First-principles data

| compound | space group | theory | volume [Å³ per atom] |
|---|---|---|---|
| SrPt2Al2 | I4/mmm, no. 139 | r2SCAN | 20 |